1. Σ21 (4-21)[11-2] symmetric tilt grain boundary in CsCl-type NiAl: r²SCAN radius of the largest interstitial hole, to the nearest nucleus 2.06 angstrom
2. gas-phase ion-pair formation e⁻ + MoCp(NO) → MoCp⁺ + NO⁻ + e⁻: PBE0-D3(BJ)//ωB97X-D3(BJ) (remark: not checked against measurements; a ground state's spin is unsure) thermochemical reaction threshold ΔE(0 K) 9.09 eV
3. Si-C bond-breaking step in wet etching of low-k OSG (modeled by the SiF3-CH3 cluster) by aqueous F⁻, 3 extra explicit H2O, [etchant] = 1 M, associative pathway: ωB97M-V/SMD//B3LYP-D4 (remark: this method missed its lab check) maximum Gibbs energy rise from the reactants or any on- or off-path minimum to a later transition state at 25 °C 126.2 kJ/mol, log10(k_Eyring/s⁻¹) per bond at 25 °C with 1 mol/L etchant -9.3, log10 of the dilute-limit bimolecular TST rate constant per bond in M⁻¹ s⁻¹ at 25 °C -8.7
4. rutile GeO2, point defect W_Ge, lowest-energy configuration for each charge state: r²SCAN (remark: the supercell may bias an open shell's anisotropy; not checked against measurements) lowest eigenvalue of the elastic dipole tensor in charge state +1, with the Fermi level at the VBM (positive for lattice expansion) 7.0 eV, elastic dipole tensor, middle principal component, q = +1, E_F at VBM, positive if the defect expands the lattice 8.2 eV, elastic dipole tensor, max. principal value (q = +1, E_F at VBM, > 0 for expansion) 16.3 eV
5. In-Ga-Zn oxide (amorphous, 1:3:2 metal atomic ratio), O atom (bonded to 1 In and 2 Ga; 2.67 Å from the defect) at an O vacancy holding one H (charge +1; as H on metal; the missing O was bonded to 1 In and 3 Ga; nearest metals Ga at 1.6 Å, Ga at 2.3 Å, In at 2.4 Å, Ga at 2.5 Å and Ga at 3.1 Å): LAK on r²SCAN geometries (remark: such values missed their lab check; a learned potential made the glass) ¹⁷O quadrupolar coupling constant C_Q 4.77 MHz
6. bare Cu(111), reaction HfCp(NMe2)3 → Hf(C5H5)(NMe2)2* + NMe2* (HfCp(NMe2)3 = (cyclopentadienyl)tris(dimethylamido)hafnium) at a full inhibitor layer of HCOOH (bound by HCOOH → CHO2* + ½ H2; 6.7 per nm²), less one molecule per cell,, 1.48 nm² cell, gas at 10 Pa: transition-state theory on optB88-vdW//r²SCAN+rVV10 (remark: not checked against measurements; the inhibitors move aside, over an unknown barrier; with estimated vibrations) log k (base 10, k in s⁻¹) for the surface reaction from the adsorbed state at 250 °C 6.4
7. gas-phase dissociative ionization e⁻ + InMe(dmae) → InMe + dmae⁺ (rearranged) + 2 e⁻, dmae: 2-dimethylaminoethoxo: B2GP-PLYP-D3(BJ)//ωB97X-D3(BJ) (remark: not checked against measurements) thermochemical reaction threshold ΔE(0 K) 7.23 eV
8. CH3N(C)CH2CH(CH2)O(a) → CH3N(C)CH2CHCH2(a) + O(a) on the Ni(111) facet: harmonic transition-state theory on rev-vdW-DF2 (remark: this method missed its lab check on barriers) log₁₀ of the forward rate constant k_f (s⁻¹) at 200 °C 8.8, log₁₀ of the forward rate constant k_f (s⁻¹) at 300 °C 9.6, log₁₀ of the forward rate constant k_f (s⁻¹) at 400 °C 10.1, lg(k_rev/s⁻¹) at 300 °C, site-normalised, unit coverages 2.6